compound & space group & system & theory & remark & result \\
\hline
cubic PdFr2Br6 & Fm-3m & - & DFT-r2SCAN & - & formation energy -1.28 eV per atom \\
monoclinic Al5InP4As2 & Pm & neutral missing phosphorus atom (V_P) (site 3 of 4), 24-atom cell, from the pure elements & DFT-HSE06 & doubtful: it includes the strain energy of another functional's geometry & formation energy 3.24 eV \\
YPdSn & P-62m & - & DFT-r2SCAN & - & lattice constant a 7.502 Å; lattice constant c 4.009 Å \\
tetragonal In8CuAgNi2 & P422 & - & HISS & - & calculated band gap 0.00 eV \\
trigonal Ga5PdSc3 & P31m & neutral missing scandium atom (V_Sc), 27-atom cell & DFT-HSE06 & - & density of states within about 0.4 eV of the Fermi level 0.270 states/eV per atom \\
tetragonal ZnLaCa & I4mm & (110) surface plane, 7.6 Å film & DFT-PBEsol & - & work function 2.90 eV \\
cubic SnOsNbLi & F-43m & - & DFT-PBEsol & - & volume 15.6 Å³ per atom \\
Mg3La2Zn3 & R3m & - & PET-OMAD-S (machine-learned potential) & - & volume 22.5 Å³ per atom \\